First-principles data

AgNi₂O₆Ru in R3 was studied in r2SCAN+U, where its field gradient Vzz (Ag) equals 0.72 ×10²¹ V/m², its field gradient's asymmetry (Ag) equals 0.00, its field gradient Vzz (Ru) equals 2.55 ×10²¹ V/m², its field gradient's asymmetry (Ru) equals 0.00, its quadrupole coupling size (Ru) equals 28.4 MHz and its highest NQR line (Ru) equals 8.51 MHz.
Within r²SCAN, Ca3Cu2Al3 in Pnma is found to have a field gradient Vzz (Cu) of -0.87 ×10²¹ V/m², a field gradient's asymmetry (Cu) of 0.99, a quadrupole coupling size (Cu) of 4.61 MHz and a highest NQR line (Cu) of 2.66 MHz.
Within r2SCAN+rVV10, C6H12BNO6 in C2221 is found to have a field gradient Vzz (B) of -0.98 ×10²¹ V/m², a field gradient's asymmetry (B) of 0.33, a quadrupole coupling size (B) of 0.966 MHz, a highest NQR line (B) of 0.492 MHz, a field gradient Vzz (N) of 0.16 ×10²¹ V/m² and a field gradient's asymmetry (N) of 1.
Within r²SCAN, AlGa₄Zn₇ in P3̄m1 is found to have a field gradient Vzz (Al) of -0.45 ×10²¹ V/m², a field gradient's asymmetry (Al) of 0.00, a quadrupole coupling size (Al) of 1.60 MHz and a highest NQR line (Al) of 0.479 MHz.
B₂S₂Se in I4₁md was studied in r²SCAN, where its field gradient Vzz (S) equals -12.6 ×10²¹ V/m², its field gradient's asymmetry (S) equals 0.04, its quadrupole coupling size (S) equals 21.2 MHz and its highest NQR line (S) equals 10.6 MHz.
Np₃Rb₃Se₈Th in C2/m was studied in r2SCAN+rVV10, where its field gradient Vzz (Th) equals 9.95 ×10²¹ V/m², its field gradient's asymmetry (Th) equals 0.26, its quadrupole coupling size (Th) equals 748 MHz and its highest NQR line (Th) equals 222 MHz.
Sr3CaIr in C2/c was studied in r2SCAN+rVV10, where its field gradient Vzz (Ca) equals -2.40 ×10²¹ V/m², its field gradient's asymmetry (Ca) equals 0.73, its quadrupole coupling size (Ca) equals 2.37 MHz and its highest NQR line (Ca) equals 0.479 MHz.
Within r²SCAN, N₂Sr₃ in R3̄ is found to have a field gradient Vzz (Sr) of -11.2 ×10²¹ V/m², a field gradient's asymmetry (Sr) of 0.69, a quadrupole coupling size (Sr) of 82.7 MHz and a highest NQR line (Sr) of 13.2 MHz.
BaCl₈Cs₄K₃ in R3̄m was studied in r2SCAN+rVV10, where its field gradient Vzz (K) equals 0.80 ×10²¹ V/m², its field gradient's asymmetry (K) equals 0.46, its quadrupole coupling size (K) equals 1.16 MHz, its highest NQR line (K) equals 0.603 MHz, its field gradient Vzz (Ba) equals 3.85 ×10²¹ V/m² and its field gradient's asymmetry (Ba) equals 0.00.
Within r²SCAN, In₂MoO₈Sn in Cmmm is found to have a field gradient Vzz (In) of 6.74 ×10²¹ V/m², a field gradient's asymmetry (In) of 0.57, a quadrupole coupling size (In) of 126 MHz, a highest NQR line (In) of 20.4 MHz, a field gradient Vzz (Sn) of -20.3 ×10²¹ V/m² and a field gradient's asymmetry (Sn) of 0.40.
IrNi₂Zr₅ in I4/mcm was studied in r²SCAN, where its field gradient Vzz (Ni) equals 5.39 ×10²¹ V/m², its field gradient's asymmetry (Ni) equals 0.51, its quadrupole coupling size (Ni) equals 21.1 MHz and its highest NQR line (Ni) equals 11.0 MHz.
BaMgCoF7 in P21/c was studied in r2SCAN+U, where its field gradient Vzz (Ba) equals -6.17 ×10²¹ V/m², its field gradient's asymmetry (Ba) equals 0.69, its quadrupole coupling size (Ba) equals 35.2 MHz, its highest NQR line (Ba) equals 18.9 MHz, its field gradient Vzz (Mg) equals -0.86 ×10²¹ V/m² and its field gradient's asymmetry (Mg) equals 0.18.
Within r²SCAN, Ir5Zn2SiB2 in P4/mbm is found to have a field gradient Vzz (B) of 0.31 ×10²¹ V/m², a field gradient's asymmetry (B) of 0.64, a quadrupole coupling size (B) of 0.300 MHz and a highest NQR line (B) of 0.160 MHz.
Ga₂RhY₆ in P6̄2m was studied in r²SCAN, where its field gradient Vzz (Rh) equals 3.74 ×10²¹ V/m², its field gradient's asymmetry (Rh) equals 0.00, its field gradient Vzz (Ga) equals 0.96 ×10²¹ V/m², its field gradient's asymmetry (Ga) equals 0.00, its quadrupole coupling size (Ga) equals 3.96 MHz and its highest NQR line (Ga) equals 1.98 MHz.
Within r²SCAN, P₃SeY₄ in I4/mmm is found to have a field gradient Vzz (Se) of 0.94 ×10²¹ V/m² and a field gradient's asymmetry (Se) of 0.00.
YSc4Zn5 in P4/mmm was studied in r²SCAN, where its field gradient Vzz (Y) equals -3.57 ×10²¹ V/m² and its field gradient's asymmetry (Y) equals 0.00.